Calculated properties

a mean-field microkinetic model on r2SCAN+rVV10//rev-vdW-DF2 (worse than guessing on published processes) run on CpRh(CO)2/purge/O2/purge/NH3/purge sequence for thermal ALD of Rh on Rh(111), doses: 10 Pa for 2 s then 100 Pa for 10 s then 100 Pa for 10 s, with 5 s purges (remark: this model missed its lab check; the model has no sink for the precursor's carbon, so any that stays limits growth; the slab's lower magnetic state isn't used; no growth of Rh, with solid C favoured; that may be false, as this functional puts deposition too far uphill) finished: net Rh gain per ALD cycle at a substrate temperature of 100 °C = 0.00 atoms/nm²